A surface F atom (bonded to Ga; level with the surface's top heavy atom; one of 3 alike) of GaN(0001) with 3/4 ML of F (1 ML = one per top-layer Ga atom) was studied in r2SCAN+rVV10 (remark: the slab has an unscreened polarization field), where its bond distance R(F–Ga) equals 1.77 Å.